Computed values

A S dopant on a N site (S_N) in V4CP2N (P-3m1) (1 in 4) was studied in DFT-r2SCAN, where its substitution energy equals 1.22 eV.
A neutral Pt-site vacancy (V_Pt) in Al3PtTa2 (R-3m) (24-atom cell, from the pure elements) was studied in DFT (LDA) (remark: doubtful: it includes the strain energy of another functional's geometry), where its formation energy E_f equals 3.38 eV.
The (001) surface of LiYF4 (I41/a) (13.3 Å film) was studied in HISS, where its computed smallest direct gap equals 10.12 eV. In experiments on bulk LiYF4 (I41/a), the band gap is 10.5 eV.
Within DFT-PBEsol, a neutral La-site vacancy (V_La) (next to 2 Au and 5 Pt) in AuPt3La4 (Pmm2) (32-atom cell) is found to have a mean density of states in a window of roughly ±0.4 eV centred on E_F of 0.736 states/eV per atom.
A neutral N interstitial in Sc3AgIn2 (P4/mmm) (24-atom cell) was studied in r²SCAN-L, where its mean density of states in a window of roughly ±0.4 eV centred on E_F equals 0.725 states/eV per atom.
Within DFT-HSE06, Zn6S5Se (Pm) is found to have a computed largest gap near E_F of 3.029 eV and a computed energy gap between occupied and unoccupied states of 3.029 eV.
A neutral Pd-on-Se antisite (Pd_Se) in a sheet of palladium selenite (40-atom cell) was studied in HISS, where its electron affinity χ equals 4.88 eV.
ZnIrTaMg (F-43m) was studied in AM05, where its computed energy gap between occupied and unoccupied states equals 0.028 eV.
Within vdW-DF3-opt2, the (11-20) surface of GaMo2B (P63/mmc) (7.7 Å film) is found to have a mean density of states in a window of roughly ±0.2 eV centred on E_F of 0.690 states/eV per atom.
Within PET-OMat-S (machine-learned potential), Sn substituting for Sb in Sr3BSbO3 (P63/mmc) (1 in 6) is found to have a substitution energy of 1.90 eV.
Within DFT-PBEsol, the (100) surface of Fe8Co2Si (C2/m) (20.6 Å film) is found to have a computed band-gap energy of 0.00 eV.
Ti2Zr2Hf3N7 (C2/m) was studied in DFT-HSE06, where its computed band-gap energy equals 0.00 eV.